Computed values

With r2SCAN+rVV10, we obtain for BiK2S3SeY (Pm) (using the YTl2BiSeS3 cell parameters) a calculated Eg^dir of 2.548 eV.
Calculations on Cl3Cs2ISn (I4mm) with TASK yield a harmonic mean of the directional hole effective masses of 0.284 m_e.
Calculations on Mg2PtAg (P4/mmm) with LDA yield an average Fermi velocity of 8.862 10⁵ m/s.
Calculations on CdKRbS2 (I-4m2) with PBEsol yield a calculated Eg of 1.1 eV.
With r2SCAN, we obtain for titanite-type CaGe2O5 (C2/c) a shortest Ca–neighbor distance in the first coordination shell of 2.286 angstrom and a d_max from Ca to its first coordination shell of 2.505 angstrom.
With r2SCAN, we obtain for ordered Mg0.75Zn0.25O (C2/m) (-1.6% biaxial strain parallel to (010)) a length of lattice vector a of 9.725 angstrom, a unit cell dimension b of 3.010 angstrom, a c-axis lattice parameter of 5.080 angstrom, a ρ_calc of 4.589 g/cc, an average nearest-neighbor distance ⟨dNN⟩ of 2.067 angstrom and a shortest O–neighbor distance in the first coordination shell of 2.061 angstrom.
Calculations on SnSi2 (I41/amd) (+1.6% biaxial strain in the (110) plane, other dimensions held) with PET-MAD-S 1.6 (machine-learned potential) yield an energy relative to the unstrained structure of 5.802 meV atom⁻¹ and an average in-plane stress (tensile positive) of 2.277 GPa.
Calculations on In4IrPtSr2 (Amm2) with HSE06 yield a D(E) averaged from about 0.2 eV below to about 0.2 eV above EF of 0.364 states/eV per atom.